formula & system & theory & volume change on inserting one K atom [Å³] & change in total magnetization of the cell upon insertion of one K atom [Bohr magnetons] \\
\hline
zinc-blende GeSi & interstitial potassium atom ($\mathrm{K_{i}}$) & DFT-r2SCAN & 27.1 & 0.00 \\